Pd3CuAg2O6 [P2/m] / GGA-PBEsol / DOS within ~0.4 eV of EF: 0.428 states/eV per atom / arithmetic mean of the Voigt and Reuss shear moduli: 24.46 GPa / E_VRH: 69.62 GPa / polycrystalline Poisson's ratio ν (Hill average): 0.423 / longitudinal sound speed in the polycrystalline material: 4.928 km s⁻¹ / polycrystalline shear wave velocity: 1.799 km s⁻¹
BaWO3 [Pm-3m] / MS0 / DOS within ~0.4 eV of EF: 0.346 states/eV per atom
Mg2Sr [I41/amd] / r2SCAN+SOC / DOS within ~0.4 eV of EF: 0.714 states/eV per atom
Hf2Nb4CN5 [P3m1] / r²SCAN / DOS within ~0.4 eV of EF: 0.363 states/eV per atom
Mn3CoNi2 [P4/mmm] / r²SCAN / DOS within ~0.4 eV of EF: 0.313 states/eV per atom / spin polarisation near the Fermi level: 39.76 % / highest zone-center phonon frequency of the computed cell: 301.9 cm-1 / max. atomic spin moment ms: 3.751 Bohr magnetons
SrZn2AlGe [Fmm2] / r²SCAN / DOS within ~0.4 eV of EF: 0.223 states/eV per atom / highest zone-center phonon frequency of the computed cell: 321.1 cm-1
hexagonal magnesium diboride / HISS / DOS within ~0.4 eV of EF: 0.176 states/eV per atom
SrMg2PtPb [Fmm2] / AM05 / DOS within ~0.4 eV of EF: 0.569 states/eV per atom
ZrAgZn [P-6m2] / HSE06 / DOS within ~0.4 eV of EF: 0.433 states/eV per atom
Nb3Ru6Mn2Fe [Immm] / HSE06 (remark: doubtful: the average over energy may be far from the value at the Fermi level itself, and can even change the other way) / DOS within ~0.4 eV of EF: 0.433 states/eV per atom
WCdAl2 [I4/mmm] / optB88-vdW / DOS within ~0.4 eV of EF: 0.203 states/eV per atom
HfV2Rh9 [P-3m1] / HSE06 / DOS within ~0.4 eV of EF: 0.428 states/eV per atom / highest zone-center phonon frequency of the computed cell: 277.4 cm-1
Ba3Sc2ZrO9 [P-3m1], +4.5% biaxial strain in the (11-20) plane / HSE06 / DOS within ~0.4 eV of EF: 0.594 states/eV per atom / E_strain: 38.93 meV/atom / average in-plane normal stress (+ tensile, − compressive): 8.587 GPa
NbMoPt6Zn4 [I4/mmm] / HSE06 / DOS within ~0.4 eV of EF: 0.315 states/eV per atom
RuRh3Au4 [C222] / WC / DOS within ~0.4 eV of EF: 1.399 states/eV per atom / formation energy referenced to the I41/amd phases of RhAu and RuAu: 13.25 meV/atom
ordered Hf3Sc0.5In0.5N [Amm2] / HSE06 / DOS within ~0.4 eV of EF: 0.423 states/eV per atom / formation energy referenced to the Cmcm phases of Hf3InN and Hf3ScN: 19.77 meV/atom